r2SCAN meta-GGA gives the point defect Li(Mg) in MgZn4S4Se in Imm2 (substitution level 1/5) a theoretical widest gap in the density of states around EF of 2.651 eV and a theoretical E_LUMO − E_HOMO of 0.000 eV.
PET-MAD-S 1.6 (machine-learned potential) predicts that Pb2HgSnTe3Se in Pm has a bulk elastic modulus of 23 GPa.